According to B2GP-PLYP-D3(BJ)//ωB97X-D3(BJ), the gas-phase dissociation SnH3(tBu) → SnH2(tBu) + H (remark: not checked against measurements) has a D_0 of 3.12 eV.
At the r2SCAN+rVV10 level, perovskite SrTiO3 with 1 Hf for Ti in 4 formula units ((001) film at -2% biaxial strain, space group P4) (remark: not checked against measurements; for one orientation of the dopants) shows an effective number of nearest neighbors around Hf of 6, a maximum Hf displacement from the ideal position of 0.03 Å, an average bond length at the Ti sites of 1.937 Å, a shortest Ti bond length of 1.851 Å, an effective number of nearest neighbors around Ti of 5.7 and a maximum Ti displacement from the ideal position of 0.15 Å.
According to BEEF-vdW on rescaled rev-vdW-DF2 geometries, I in place of one Si atom 4.2 Å below the Ru/Si-terminated CsCl-type RuSi(110) surface (remark: the same calculation in rev-vdW-DF2 missed its lab check on pure metals) has a substitution energy of I for Si (I referenced to gas-phase HI minus ½ H$_{2}$, Si to solid Si) of 5.29 eV.
At the ωB97M-V//ωB97X-D3(BJ) level, the gas-phase dissociation AlMe(nBu)⁺ → AlMe⁺ + nBu (remark: not checked against measurements) shows a dissociation energy (T = 0 K) of 3.82 eV.
At the r2SCAN level, an O atom (bonded to 2 Ga and 1 Zn; 3.02 Å from the defect) at an O vacancy holding two H (charge 0; as two H on metals; the missing O was bonded to 2 Ga and 1 Zn; nearest metals Ga at 1.7 Å, Ga at 1.9 Å, Zn at 3.4 Å, In at 3.9 Å and Ga at 4.1 Å) in amorphous InGaZnO4 of low density (5.24 g/cm³) (remark: not checked against measurements; a learned potential made the glass; with the core hole its sign may differ) shows an initial-state ΔBE(O 1s) vs. the O mean in the defect-free film of 0.16 eV and an initial-state O 1s core-level shift (CLS) from the same atom's binding energy in the pristine structure of 0.18 eV.
At the rev-vdW-DF2//r2SCAN+rVV10 level, the reaction [CHO2]* + MoCl5 → Cl* + [CHO2]MoCl4 at a full inhibitor layer of HCOOH (bound by HCOOH + OH* → CHO2* + H2O; 4.1 per nm²) on amorphous SiO$_{2}$ with 4.1×10¹⁴ OH/cm² (1.45 nm² cell) (remark: not checked against measurements; an unconfirmed saddle; one patch of a glass that a learned potential made; the slab has a lower form) shows an energy of the transition state with respect to the separated reactants of 0.33 eV and an activation energy E$_{a}$ referenced to the adsorbed state of 1.14 eV.
At the r2SCAN + Landauer transport level, the Σ59 (7-13)[11-2] symmetric tilt grain boundary in CsCl-type RuAl (remark: this method missed its lab check on pure metals' clean boundaries) shows a spin-up specific resistance of 2.15 fΩ m² and a specific resistance of the spin-down channel of 2.37 fΩ m².
According to r2SCAN+rVV10//rev-vdW-DF2, decomposition of adsorbed CHC(O)CHCCHC to adsorbed CCHCCHCO and adsorbed CH on the Ru(0001) surface (remark: not checked against measurements) has a reaction energy relative to isolated adsorbed species, without coadsorbate interactions of -0.84 eV.
At the r2SCAN with semicore states level, a Zn atom (bonded to 4 O at 1.90 to 2.13 Å) in amorphous InGaZnO_x (In/Ga/Zn molar ratio 3/1/1) (defect-free, quenched sample 3) (remark: such values missed their lab check; a learned potential made the glass; the sign means little, as η is near 1) shows an electric quadrupole interaction constant C_Q(⁶⁷Zn) of 34.6 MHz.
At the ωB97X-D3(BJ) level, the complex of AlH(CH$_{3}$)$_{2}$ with AlH$_{2}$(CH$_{3}$) formed when Al(CH$_{3}$)$_{3}$ and AlH$_{3}$ exchange ligands in the gas phase (singlet) shows an Al–C distance (bond broken in the reaction) of 3.89 Å, a Mayer bond order (MBO) of the Al–C bond cleaved during the reaction of 0.00, an Al–H distance (bond broken in the reaction) of 1.73 Å, a Mayer bond order (MBO) of the Al–H bond cleaved during the reaction of 0.48, a separation of the aluminum and hydrogen atoms between which the reaction forms a bond of 1.75 Å and a MBO(Al–H) for the bond formed during the reaction of 0.45.
At the harmonic transition-state theory on r2SCAN+rVV10//rev-vdW-DF2 level, the dissociation of Ni(acac)2* into Ni(acac)* and acac* on the Ni(111) surface (acac: acetylacetonate) (remark: the same calculation in rev-vdW-DF2 missed its lab check on barriers; close to its periodic image, so may depend on the cell's size; no saddle, and the path may rise further) shows a log10(k$_{rev}$/s⁻¹) at 300 °C, per site at unit coverages of 10.8 and a log10 γ at 300 °C, γ = reaction probability per gas-surface collision of 0.0.
At the r2SCAN+rVV10 level, one gallium atom on an unsupported, defect-free monolayer of 1H-MoS$_{2}$ (at the transition state for passing through) shows an E$_{def}$ of the sheet of 6.87 eV.
According to LDA, a perovskite cell of 4 SrTiO$_{3}$ units with 1 of its titanium atoms replaced by silicon (stress-free, space group P4/m, pseudocubic axes a ≤ b ≤ c, single domain at 0 K and fixed strain) (remark: the same calculation in r2SCAN+rVV10 missed its lab check; omits the quantum motion that keeps real SrTiO3 non-polar) has a mean static relative permittivity of 84.7, a static dielectric constant along a of 92.3, a static permittivity ε$_{b}$ of 92.3 and a static ε$_{r}$ along c of 69.5.
According to CCSD(T)//ωB97X-D3(BJ), the exchange reaction WOCl$_{4}$(g) + AlH(CH$_{3}$)$_{2}$(g) → WH(O)Cl$_{3}$(g) + Al(CH$_{3}$)$_{2}$Cl(g) (remark: not checked against measurements) has an enthalpy change from reactants to products at 298 K of -97.4 kJ/mol.
At the r2SCAN level, low-temperature LaIr$_{2}$Si$_{2}$ (r2SCAN structure) shows a specific Sharvin conductance, (001) plane of 0.529 ×10¹⁵ S/m², a specific Sharvin conductance, (100) plane of 0.314 ×10¹⁵ S/m², a specific Sharvin conductance, (110) plane of 0.303 ×10¹⁵ S/m², a specific Sharvin conductance, (101) plane of 0.359 ×10¹⁵ S/m² and a specific Sharvin conductance, (111) plane of 0.334 ×10¹⁵ S/m².
According to HSE06-D3//r2SCAN+rVV10, BH$_{3}$ adsorbate on a fluorinated α-Al$_{2}$O$_{3}$(0001) slab, 15.3 bridging F atoms/nm² (coverage 0.73 per nm², intact) (remark: not checked against measurements) has an adsorption energy relative to ½ B$_{2}$H$_{6}$ of 0.88 eV.